First-principles data

- RhZn2Ga (space group P6_3/mmc), (0001) surface plane, 15.8 Å film: TM density of states within about 0.2 eV of the Fermi energy 0.477 states/eV per atom
- Zr3Au3Cu2 (space group P-62m), (10-10) surface plane, 11.9 Å film: HSE density of states within about 0.2 eV of the Fermi energy 0.698 states/eV per atom